First-principles data

Compound & System & Method & Remark & log10 of the reaction rate per free site (s⁻¹) from the gas phase at 1 Torr and 100 °C & log10 of the reaction rate per free site (s⁻¹) from the gas phase at 1 Torr and 200 °C & log10 of the reaction rate per free site (s⁻¹) from the gas phase at 1 Torr and 300 °C & log10 of the reaction rate per free site (s⁻¹) from the gas phase at 1 Torr and 400 °C & log10(kf/s⁻¹) at 100 °C starting from the adsorbed pre-reaction complex & log10(kf/s⁻¹) at 200 °C starting from the adsorbed pre-reaction complex \\
\hline
OH-terminated α-cristobalite SiO2(101) with 4.9 OH nm⁻² as single silanols & reaction Zr-O-H* + GaMe3 → Zr-O-GaMe2* + CH4 (next cycle's ligand exchange; following O-H* + ZrCl4 → O-ZrCl3* + HCl and then O-ZrCl3* + H2O → O-ZrCl2(OH)* + HCl and then O-ZrCl2(OH)* + H2O → O-ZrCl(OH)2* + HCl and then O-ZrCl(OH)2* + H2O → O-Zr(OH)3* + HCl; the grafted Zr is bonded to one O and one OH of the surface), 1.63 nm² surface cell & transition-state theory on rev-vdW-DF2//r2SCAN+rVV10 & r2SCAN+rVV10 missed its lab check on barriers & 0.5 & 0.3 & 0.2 & 0.1 & 4.2 & 6.0 \\